DFT results

When chlorotrifluoromethane [Cmc2_1] is calculated with HSE06+D3, the computed band gap is 8.5 eV.
When Ti4Al3 intermetallic [P6/mmm] is calculated with r2SCAN, the computed band gap is 0.0 eV.
We ran r2SCAN+U on Ni5(SO3)4Br2 [P-1] and found that its computed band gap is 3.0 eV.
When silver magnesium aluminum telluride (AgMgAlTe3) [Cm] is calculated with DD-r2SCANH with spin-orbit coupling, the computed band gap is 2.0 eV.
When AgCuAl2S4 [I-4] is calculated with HSE06, the computed band gap is 3.1 eV.
We ran HSE06 on silver metasilicate [Cmc2_1] and found that its computed band gap is 2.0 eV.
We ran HSE06 on cubic spinel cadmium chromite and found that its computed band gap is 4.0 eV.
When Ruddlesden–Popper Ba3Zr2O7 is calculated with r2SCANh, the computed band gap is 4.6 eV.
When Ba3ZnTa2O9 [P-3m1] is calculated with HSE06, the computed band gap is 5.0 eV.
When Li2PbO3 [C2/c] is calculated with HSE06, the computed band gap is 2.4 eV.
When magnesium tungsten nitride (Mg3WN4) [Pmn2_1] is calculated with G0W0 with spin-orbit coupling, the computed band gap is 5.2 eV.
We ran r2SCAN on calcium cobalt phosphide (Ca2Co12P7) [P-6] and found that its computed band gap is 0.0 eV.